First-principles data

* NiAgAl2 (space group Fm-3m): DFT-LDA electronic DOS in a window of about ±0.2 eV centered on the Fermi energy 0.229 states/eV per atom, Fermi-surface average of v_F 10.73 10⁵ m/s
* Si5C3 (space group Amm2), at 8 GPa: HSE06 hybrid DFT electronic DOS in a window of about ±0.2 eV centered on the Fermi energy 0.243 states/eV per atom
* WCu2 (space group P6/mmm), at the lattice parameters of TiCu2: rSCAN electronic DOS in a window of about ±0.2 eV centered on the Fermi energy 0.906 states/eV per atom
* NbIrCo2 (space group P4/mmm), under biaxial strain of -0.8% in the (110) plane: r2SCAN+rVV10 electronic DOS in a window of about ±0.2 eV centered on the Fermi energy 0.676 states/eV per atom, Fermi-surface average of v_F 3.469 10⁵ m/s, energy difference ΔE with respect to the unstrained lattice 3.051 meV per atom, average in-plane stress (tensile positive) -4.702 GPa
* L10 VPt, +2% biaxial strain in (001), no Poisson relaxation: LDA (VWN) electronic DOS in a window of about ±0.2 eV centered on the Fermi energy 0.827 states/eV per atom, Fermi-surface average of v_F 3.922 10⁵ m/s
* LaSc2In (space group P4/mmm): PBEsol+SOC electronic DOS in a window of about ±0.2 eV centered on the Fermi energy 0.944 states/eV per atom
* MoMn2Al (space group Fm-3m), -4.5% biaxial strain in the (001) plane: LAK (remark: doubtful) electronic DOS in a window of about ±0.2 eV centered on the Fermi energy 0.399 states/eV per atom, Fermi-surface average of v_F 3.507 10⁵ m/s, spin polarisation near the Fermi level -22.07 %, maximum local spin moment 3.632 μ_B, energy difference ΔE with respect to the unstrained lattice 25.41 meV per atom, average in-plane stress (tensile positive) -5.754 GPa
* Y2Co2Cu (space group Immm), at the lattice parameters of Y2Ir2Cu: HSEsol electronic DOS in a window of about ±0.2 eV centered on the Fermi energy 0.504 states/eV per atom, spin polarisation near the Fermi level -31.71 %, maximum local spin moment 1.779 μ_B